Formula, Space group, System, Functional, Ionisation energy [eV]
P3Tc (100) surface, "Pnma, No. 62", "outermost layer P, subsurface Tc, from the bulk band edges", HSE06, 5.5
titanium(IV) oxysulfate (100) surface, "Pnma, No. 62", "outermost layer O, subsurface S, from the bulk band edges", r2SCAN, 8.9
KLi2BO3, Pnma, "(011) surface, ending in Li over K, from the bulk band edges", r2SCAN, 4.2
Cd2Mg2SeTe3 (101) surface, "C2, No. 5", "outermost layer Cd2Mg2SeTe3, subsurface Cd2Mg2SeTe3, from the bulk band edges", HSE06, 6.1
sodium metastannate (001) surface, "C2/c, No. 15", "outermost layer a half layer of Na, subsurface 3 O, from the bulk band edges", HSE06, 3.6
Bi2OS2, P4/nmm, "(001) surface, ending in S over Bi, from the bulk band edges", r²SCAN+rVV10, 5.3
MgZrNi2Bi2, I-42d, "(101) surface, ending in MgBi over Ni, from the bulk band edges", r2SCAN, 4.0
FKNb2O6Sr (001) surface, "Immm, No. 71", "outermost layer K, subsurface 2 O, from the bulk band edges", r2SCAN, 4.7
Ge3SeS2, P21/m, "(100) surface, ending in Ge over Se and GeS, from the bulk band edges", HSE06, 4.6
AgInAl4Se8, C2, "(001) surface, ending in AgAlSe2 over AlSe, from the bulk band edges", HSE06, 7.2
barium silicofluoride (10-10) surface, "R-3m, No. 166", "outermost layer F (out of 3 F), subsurface 2 F (out of 3 F) and BaSi, from the bulk band edges", HSE06, 10.5
copper chromium diselenide (11-20) surface, "R3m, No. 160", "outermost layer CuCrSe2, subsurface CuCrSe2, from the bulk band edges", HSE06, 5.4
AgAlTeSe, Cc, "(11-1) surface, ending in Te over Al, from the bulk band edges", r²SCAN+rVV10, 5.7
CuIn3P2Te2 (001) surface, "P-4m2, No. 115", "outermost layer a half layer of Cu, subsurface Te, from the bulk band edges", r²SCAN+rVV10, 4.7
zirconium oxysulfide (110) surface, "P213, No. 198", "outermost layer S, subsurface ZrOS, from the bulk band edges", HSE06, 7.0
AuBi3O6 (10-1) surface, "P2/m, No. 10", "outermost layer a half layer of Bi, subsurface 2 O, from the bulk band edges", HSE06, 5.9